First-principles data

MgBr2 on GaSe (antiparallel heterobilayer, AbbA CbA stacking), stacking order: bottom → top, anions: uppercase, in-plane lattices: strained to match
functional: rev-vdW-DF2
remark: not checked against measurements
electrostatic potential step (vacuum above minus below): 132.5 mV
interlayer shear mode of rigid layers: 14.1 cm-1
interlayer breathing mode of rigid layers: 27.8 cm-1

α-cristobalite SiO2(101) with 4.9 single silanols per nm², Ru atom (in CHO2Ru; bonded to 2 O, and to 2 O of the surface) of the adsorbed product of the step O-Ru(C5H5)* + HCOOH → O-Ru(O2CH)* + CpH (earlier: RuCp2 binds at O-H and loses Cp as CpH), coverage 0.61 per nm²
functional: HSE06 ΔSCF on r2SCAN+rVV10 geometries
remark: its lab check passed, but had no case like this; its calibration, in a metal, may not carry over; the product may have lower forms; about the mean of a spin-split line; less sure for a transition metal in a compound
core-level Ru 3d5/2 binding energy (from the vacuum level of the adsorbate-free surface, calibrated to one measured line): 288.11 eV

CuAu-I ordered InGaAs2 (P-4m2), Pd on Ga's site, net spin 1 μB at charge 0 and 0 μB at charge -1
functional: DD-r2SCAN + one-dimensional multiphonon theory with HSE06 coupling
remark: from an extrapolated curve; such values missed their lab check badly, and real capture can be far faster
direct multiphonon capture cross-section at 300 K (hole capture at charge -1): 7.9e-16 cm²

bare Ta(110), surface Ta atom (bonded to 10 Ta, and to 2 C and 2 O of the adsorbate; level with the adsorbate-free surface's top heavy atom) beside reacted W(CO)6 (split into C5O5W (on Ta) and CO (on Ta)), coverage 0.81 per nm²
functional: RPBE ΔSCF on r2SCAN+rVV10 geometries
remark: its lab check passed, but had no case like this; other products may be lower
core-level Ta 4f7/2 binding energy (from the Fermi level, calibrated to one measured line): 22.33 eV
core-level Ta 4f7/2 binding-energy shift (relative to the substrate's own line): 0.77 eV

wurtzite gallium nitride (P6_3mc, No. 186), W atom occupying a Ga lattice site (WGa), charge state +1, 2 unpaired electrons, free-carrier scattering neglected, defect concentration 1 × 10²⁰ cm⁻³
functional: PBEsol (partly with r2SCAN force constants) + T-matrix and Boltzmann transport
remark: the same calculation in r2SCAN missed its lab check on dopants that give free carriers; the defect's scattering is probably a little low; leaves out scattering by the defect's spin or reorientation; from a small supercell, whose images affect the defect strongly
mean phonon-defect scattering rate (1 THz): 0.32 ns⁻¹
mean phonon-defect scattering rate (1.5 THz): 2.8 ns⁻¹
mean phonon-defect scattering rate (2 THz): 45 ns⁻¹
mean phonon-defect scattering rate (3 THz): 160 ns⁻¹
mean phonon-defect scattering rate (4 THz): 51 ns⁻¹
mean phonon-defect scattering rate (6 THz): 44 ns⁻¹

niobium carbide (Fm-3m, No. 225), vanadium atom occupying a Nb lattice site, chemical-potential range limited by precipitation of the pure elements or by vacancies forming spontaneously, without other compounds as competing phases
functional: optB86b-vdW on r2SCAN geometries
remark: not checked against measurements
solution energy (Nb-rich, V from bulk V): -0.57 eV
solution energy (C-rich, V from bulk V): -0.69 eV

[Cr(H2PO4)2(H2O)4]⁺(aq), octahedral, quartet, ligand bound by 2 phosphoryl O, protonated at phosphoryl O ×4; ligand, in any protonation state: phosphate
functional: B3LYP-D4/C-PCM with 12 explicit outer waters
mean bond length from Cr to the ligand's phosphoryl O: 1.950 Å
mean bond length from Cr to water: 2.015 Å
number of hydrogen bonds donated to the outer waters: 8
number of hydrogen bonds accepted from the outer waters: 5

hydroxylated anatase TiO2(001), with 4.7 terminal OH per nm², C atom (bonded to 3 H and S) of intact adsorbed MeSH, coverage 0.78 per nm²
functional: r2SCAN ΔSCF on r2SCAN+rVV10 geometries
remark: not checked against measurements; the real surface's full reconstruction is left out
core-level C 1s binding-energy shift (relative to C bonded to 3 H and S in gaseous MeSH): -0.79 eV
initial-state part of the C 1s shift (relative to C bonded to 3 H and S in gaseous MeSH): 0.68 eV
final-state (screening) part of the C 1s shift (relative to C bonded to 3 H and S in gaseous MeSH): -1.47 eV

InN (P63mc) with S on 1.39% of the N sites (4.5×10²⁰ cm⁻³), periodic array of neutral dopants, at the undoped r2SCAN lattice, no spin-orbit coupling
functional: TASK on r2SCAN geometries
remark: not checked against measurements
band velocity relative to the undoped band's (corrected for the array's band folding, at the Fermi surface): 1
spectral weight kept by the unfolded band (at the Fermi surface): 99 %
share of the band on S (at the Fermi surface): 0.5 %
share of the band on the replaced atom before doping (at the Fermi surface): 0.9 %

hydroxylated monoclinic HfO2(-111), with 2.3 terminal OH and 2.3 bridging OH per nm², band of the O-H stretch of OH bonded to Hf (one mode per cell) at the reacting site before the step O-H* + AlMe3 → O-AlMe2* + CH4, 1.3 nm² cell
functional: r2SCAN+rVV10
remark: such values missed their lab check in r2SCAN+rVV10
harmonic wavenumber: 3809 cm-1
anharmonic wavenumber (Morse estimate): 3623 cm-1
harmonic wavenumber with D in place of H: 2772 cm-1

Ta2AlC (P6_3/mmc, No. 194), vacancy-mediated Zr diffusion, starting from Zr_Al + V_Al, lowest-energy pair with Zr moved to the Ta site
functional: RPBE on r2SCAN geometries
remark: not checked against measurements; activation energies built on it missed their lab check
migration barrier (within the (001) plane): 1.25 eV
top of the highest hop in which the guest moves (above the lowest guest-vacancy pair): 1.25 eV

the reaction 4 IrF6(g) + 10 SiH4(g) → Ir4Si5(s) + 5 SiF4(g) + 18 H2(g) + 4 HF(g)
functional: CCSD(T) with measured sublimation enthalpies and rev-vdW-DF2's formation energy of the solid
reaction enthalpy at 298 K: -66.30 eV

cubic yttrium oxide, Ni atom occupying an Y lattice site (NiY), charge 0, spin 1/2, on the Y site with 6 O at a mean 2.28 Å, about Ci symmetry, nucleus: Y with 6 O at 2.24 to 2.34 Å, 3.4 Å from the atom with the most spin, mean of 2 alike
functional: DD-PBE0 on HSE06 geometries
remark: hardly checked against measurements for such a metal; the isotropic part lacks core polarization
isotropic ⁸⁹Y hyperfine coupling a: -1.11 MHz
axial ⁸⁹Y hyperfine coupling b (A∥ = a + 2b): 0.20 MHz

2H polytype of MoTe2 (P63/mmc) with rhenium replacing 12.5% of the molybdenum (1.6×10²¹ dopant atoms per cm³), bulk layered, fixed cell of the undoped crystal (r2SCAN+rVV10), periodic neutral dopants, C2v site, SOC excluded
functional: TASK on r2SCAN+rVV10 geometries
remark: not checked against measurements; another form is close in energy, and other methods may prefer it; the conduction band edge is ill-defined
shift on doping of the lowest level into which the conduction band edge splits (minority spin): -0.196 eV
spectral weight of the lowest level into which the conduction band edge splits (minority spin): 23 %
shift on doping of the second-lowest level into which the conduction band edge splits (minority spin): 0.004 eV
spectral weight of the second-lowest level into which the conduction band edge splits (minority spin): 63 %

amorphous oxide with a metal composition of In:Ga:Zn = 4:1:1, O atom (bonded to 4 In at 2.06 to 2.35 Å) (the higher in coupling of 2 such), defect-free, melt-quenched sample 5
functional: r2SCAN with semicore states
remark: such values missed their lab check; a learned potential made the glass
quadrupole coupling C_Q of ¹⁷O: -1.58 MHz

amorphous In-Ga oxide (In:Ga = 1:2), In atom (bonded to 6 O at 2.05 to 2.30 Å), defect-free, quenched sample 6
functional: LAK on r2SCAN geometries
remark: such values missed their lab check, which had only other elements; a learned potential made the glass
quadrupole coupling C_Q of ¹¹⁵In: -199 MHz

ScBr3 + SiHCl3 → Sc(SiCl3)Br2 + HBr (silylation, gas phase)
functional: PBE0-D3(BJ)//ωB97X-D3(BJ)
remark: not checked against measurements; an atom bridges the metal and another atom in the product
reaction enthalpy at 298 K: 140.4 kJ/mol

reaction HfH(cyclo[CCHCHCHCH])(Cp)* → Hf(cyclo[CCHCHCHCH])(Cp)* + H* on Hf/N-terminated HfN(100)
functional: rev-vdW-DF2
Hf-H distance in the transition state (breaking bond): 3.48 Å
magnitude of the transition state's imaginary frequency (rigid slab): 373 cm-1
net Bader charge on the adsorbate in the transition state: -0.94 e
zero-point correction to the forward barrier: -0.09 eV

S diffusion along the coincidence interface of Cu(111) with O-terminated α-quartz SiO2(0001), matched at 4:1 surface cells, rotated by 0°, SiO2 strained by 2.8% and 2.8%
functional: RPBE
remark: the same calculation in r2SCAN missed its lab check; an idealized interface
activation energy including any defect formation (along [-101]): 0.98 eV
activation energy including any defect formation (along [1-21]): 0.98 eV

β-Ga2O3 (C2/m), Be on Ga's site next to S on O's site, charge 0, spin 1/2, on the Ga site with 4 O at a mean 1.84 Å and the O site with 3 Ga at a mean 1.91 Å, about Cs symmetry, nucleus: S with 1 Be at 2.17 Å and 2 Ga at 2.32 Å, part of the defect and with the most spin
functional: HSE06
remark: this charge is never the stable one; the isotropic part lacks core polarization
isotropic ³³S hyperfine coupling a: 19.8 MHz
axial ³³S hyperfine coupling b (A∥ = a + 2b): 75.2 MHz

elementary step Ta(CH3)3Cl2* → Ta(CH3)3Cl* + Cl* on TaSi2(10-12) (Si termination) with N(CH3)2 pre-adsorbed at 3.9 per nm², surface cell area 1.53 nm²
functional: rev-vdW-DF2
remark: this method missed its lab check on clean surfaces' barriers
activation barrier from the adsorbed reactant: 1.36 eV
energy of the transition state relative to the gas-phase reactant: 0.88 eV

α-Al2O3 (R-3c), N on O's site next to Si on Al's site, charge -1, spin 1/2, about C1 symmetry, nucleus: O with 1 Si at 1.76 Å and 3 Al at 1.88 to 2.07 Å, 1.76 Å from the atom with the most spin, mean of 2 alike
functional: HSE06
remark: this charge is never the stable one
principal ¹⁷O hyperfine value (smallest in size): -93.5 MHz
principal ¹⁷O hyperfine value (middle in size): -94.2 MHz
principal ¹⁷O hyperfine value (largest in size): -117 MHz
core-polarization part of the isotropic ¹⁷O hyperfine coupling: 4.37 MHz

•GeO_3 dangling-bond defect in the near-interface region of a nitrided GeO2/Ge(001) stack, 5.1 Å into the amorphous GeO2 from interface 1, total charge 0, reaction: Ge• + HF → Ge-F + H
functional: HISS
remark: one path at one site in one model; an end point may not be fully relaxed; not checked against measurements
reaction energy from separated reactants to separated products: 0.50 eV

monoclinic (P21/c) Hf0.5Zr0.5O2 with Ca on 3.12% of the cation sites, compensating vacancies on 1.56% of the O sites and uncompensated vacancies on 1.56% of the O sites, stress-free, one quasi-random Zr16Hf15CaO62 cell
functional: r2SCAN+rVV10
remark: not checked against measurements
mean static permittivity (at fixed strain): 18.4
mean optical permittivity: 4.87
lowest principal static permittivity (at fixed strain): 15.3
middle principal static permittivity (at fixed strain): 19.3
highest principal static permittivity (at fixed strain): 20.7